{"formula": "CuBiBr4", "sg": "#65", "xc": "DFT-PBE", "remark": "doubtful", "hole mass (harmonic mean over directions) [m_e]": 1.305}
{"formula": "calcite-type FeBO3", "xc": "PBEsol+U", "remark": "not the ground state", "hole mass (harmonic mean over directions) [m_e]": 1.645, "largest spin moment on one atom [μB]": 4.360, "measured": "ordered moment 4.7 μB (for Fe, 77 K)"}
{"formula": "alpha-NaOH", "sg": "#63", "xc": "DFT-PBEsol", "remark": "doubtful", "hole mass (harmonic mean over directions) [m_e]": 1.306}
{"formula": "KCO2", "sg": "#12", "xc": "DFT (r2SCAN)", "remark": "doubtful", "hole mass (harmonic mean over directions) [m_e]": 4.288}